Simulation summary

Mg2BeSTe2 (space group Imm2) / DFT (PBEsol) / volume per atom 25.7 A^3/atom
LiRh2Si2 (space group P4/mbm), lattice parameters set to Rh2PdSi2 values / DFT (LDA) / D(E) averaged from about 0.2 eV below to about 0.2 eV above EF 0.232 states/eV per atom